{"compound": "Cd5HgSe5Te", "space_group": "Cm", "method": "HLE17", "calculated maximum bandgap in the neighbourhood of the Fermi energy [eV]": 0.850, "calculated electronic gap between occupied and empty levels [eV]": 0.850}
{"compound": "MgHgZn2S4", "space_group": "R3m", "method": "r2SCAN+D4", "calculated maximum bandgap in the neighbourhood of the Fermi energy [eV]": 1.440, "calculated electronic gap between occupied and empty levels [eV]": 1.440}
{"compound": "Ba2LaTaO6", "space_group": "C2/m", "system": "S substituting for O (4-fold site), 4.17% S", "method": "PBEsol", "calculated maximum bandgap in the neighbourhood of the Fermi energy [eV]": 3.061, "calculated electronic gap between occupied and empty levels [eV]": 3.061}
{"compound": "Rb2SnSb2", "space_group": "C2/c", "system": "point defect Te_Sb, 1 in 12", "method": "r2SCAN+D3(BJ)", "calculated maximum bandgap in the neighbourhood of the Fermi energy [eV]": 0.467, "calculated electronic gap between occupied and empty levels [eV]": 0.171}